Li2CdTe2 in P21/m, at 0.5 GPa | DFT-r2SCAN | longest Te–X distance (X = first-shell neighbor): 3.530 Å | change in cell volume: -2.770 %
CdHg₃Te₄ in Pmn2₁, no. 31, under biaxial strain of -2.25% in the (001) plane | DFT-r2SCAN | longest Te–X distance (X = first-shell neighbor): 2.834 Å | strain perpendicular to the (001) plane: 1.702 %